Simulation summary

At the PBEsol level, the band of the antisymmetric C-H stretch of CH3 bonded to O (6 modes per cell) at the reacting site before the step O-H* + O-Hf(OMe)3* → (O)2Hf(OMe)2* + MeOH (earlier: Hf(OMe)4 monomer binds at O-H and loses OMe as MeOH) on amorphous SiO2 slab bearing 4.1 OH per square nanometer of surface (A_cell = 1.5 nm²) (remark: one small patch, and a learned potential made the glass) shows an average interatomic distance in the bonds that stretch of 1.106 Å.